Q: What does DD-PBE0 on HSE06 geometries give for Si on Hf's site next to Ta on Hf's site in HfO2 (space group Pca21) (charge -2, spin 1/2, about C1 symmetry, nucleus: Ta with 7 O at 1.99 to 2.34 Å, part of the defect and with the most spin) (remark: transition-metal guests' couplings missed their lab check; the electron may be partly the host's own; the orbital term is left out, and may be large; the isotropic part lacks core polarization)?
A: The axial ¹⁸¹Ta hyperfine coupling b (A∥ = a + 2b) is -75.9 MHz.